- NiAl (space group Pm-3m, no. 221), Sb randomly substituted for Al, 11.8 defects per 100 lattice sites, i.e. 24% of the Al sublattice: PBEsol (remark: a cell changed shape, which a film might not allow) typical Sb–Sb nearest-neighbor distance 3.16 angstrom, typical shortest Sb–Al distance for each Sb atom 2.90 angstrom, typical shortest Sb–Ni distance for each Sb atom 2.55 angstrom, typical Al–Al nearest-neighbor distance 2.81 angstrom, typical shortest Al–Ni distance for each Al atom 2.44 angstrom, typical Ni–Ni nearest-neighbor distance 2.77 angstrom